First-principles data

Calculations on a Ga atom (bonded to 5 O; 3.86 Å from the defect) at an O vacancy holding two H (charge +2; as one H on metal and a hydroxyl; the missing O was bonded to 1 In, 1 Ga and 1 Zn; nearest metals Ga at 1.8 Å, In at 2.4 Å, Zn at 2.5 Å, Zn at 3.0 Å and Ga at 3.6 Å) in non-crystalline InGaZnO$_4$ with HSE06 on r²SCAN geometries (remark: such values missed their lab check; a learned potential made the glass) yield a ⁷¹Ga quadrupolar coupling constant C_Q of -16.9 MHz.